DFT results

crystal & system & theory & remark & result \\
\hline
initially clean Cu(100) after adsorption of 7.9 Br atoms per nm² & reaction Br(g) → Br(surface), simulation cell with a 1.01 nm² cross-section parallel to the surface & RPBE//r²SCAN+rVV10 & r2SCAN+rVV10 missed its lab check & avg. reaction energy, zero to current coverage -2.38 eV \\
Si(100)-(2×1) passivated with one Cl per dimer atom, in which 6.8 Cl/nm² have been swapped for F & reaction Cl(surface) + HF(g) → F(surface) + HCl(g), simulation cell with a 1.18 nm² cross-section parallel to the surface & r²SCAN+rVV10 & this method missed its lab check on metals & avg. reaction energy, zero to current coverage -0.17 eV; ΔEr averaged over the coverage interval starting at 5.1 nm⁻² and ending at this coverage -0.17 eV \\
initially clean Al(110) after adsorption of 13.3 N atoms per nm² & reaction N(g) → N(surface), simulation cell with a 0.90 nm² cross-section parallel to the surface & rev-vdW-DF2//r²SCAN+rVV10 & r2SCAN+rVV10 missed its lab check; a rebuilt layer, which a real surface needn't reach & avg. reaction energy, zero to current coverage -7.35 eV \\
HF-covered hydroxylated monoclinic HfO2(-111) (terminal OH 2.3 nm⁻², bridging OH 2.3 nm⁻², HF 4.6 nm⁻²) & reaction HF(g) → HF(surface, split or whole), simulation cell with a 1.31 nm² cross-section parallel to the surface & HSE06//r²SCAN+rVV10 & not checked against measurements; a rebuilt layer, which a real surface needn't reach & avg. reaction energy, zero to current coverage -1.55 eV; ΔEr averaged over the coverage interval starting at 3.1 nm⁻² and ending at this coverage -1.47 eV \\